| compound | space group | system | functional | remark | result |
|---|---|---|---|---|---|
| (101)-oriented Cu4Ni surface | I4/mmm | d_slab = 7.4 Å | r2SCAN+rVV10 | - | mean density of states in a window of roughly ±0.2 eV centred on E_F 0.621 states/eV per atom |
| Ba2ScTiO6 | Fm-3m | - | DFT-HSE06 | - | B_0 152 GPa |
| S4Se4SnW3 | Pm | Cl substituting for S (site 1 of 4), substituted fraction x = 1/8 | r2SCAN+D3(BJ) | - | lattice parameter a 5.985 Å; cell parameter along the b axis 3.322 Å; lattice parameter c 12.46 Å; mean dopant–neighbour distance over the 3 closest atoms 2.515 Å; atomic volume change ΔΩ/Ω_0 -0.402 % |
| Bi3Y4 | I-43d | neutral vacancy on the Y sublattice, supercell of 28 atoms | DFT-r2SCAN | - | mean outward NN displacement Δr around the defect -0.030 Å; largest host-atom relaxation distance 0.253 Å |
| Fe8NiGa3 | P-1 | middle pair | optB88-vdW | doubtful: it includes the strain energy of another functional's geometry | E(pair) − E(isolated defects) 0.052 eV |
| Al3Nb2TaW6 | Immm | - | DFT-HSE06 | doubtful: it relaxed to a cell whose proportions differ from the given one's by over 8% | ΔE_f 0.2 eV/atom |
| HgRb6S4 | P63mc | N substituting for S (8-fold site), substituted fraction x = 1/16 | r2SCAN+rVV10 | - | total spin moment per cell 1 μB; maximum local spin moment 0.809 μB |
| rhombohedral Ba2BiO6Ta | - | Sn substituting for Ta, substituted fraction x = 1/4 | SevenNet-0 (machine-learned potential) | - | substitution energy 5.2 eV |
| HfPd5In4 | P4/mmm | (110) surface, 4.7 Å film | HISS | - | vacuum work function 4.4 eV |
| ordered Cd0.4Zn0.6Te0.2S0.2Se0.6 | Pm | - | N12 | - | ΔE_f -0.5 eV/atom |
| TaNb3Pt5 | Imm2 | - | DFT-r2SCAN | - | atomic volume 16 Å³ per atom |
| Zr5C3Sn2 | P-1 | neutral Zr vacancy (site 2 of 3), 30-atom cell, from the pure elements | DFT-PBEsol | - | defect formation energy 4.9 eV |